With rev-vdW-DF2, we obtain for solid Yb(C12H26N5)(C5H5)2 (C12H26N5 has SMILES CC(C)N=C(N=C(N(C)C)N(C)C)[N-]C(C)C) (molecular crystal, space group P-1, 2 formula units per primitive cell) a mean bond length ⟨d(Yb–N)⟩ of 2.258 Å, a mean bond length ⟨d(Yb–C)⟩ of 2.624 Å, a min. intermol. H-H dist. of 2.02 Å, a closest intermolecular C···H contact of 2.73 Å and a min. intermol. C-C dist. of 3.49 Å.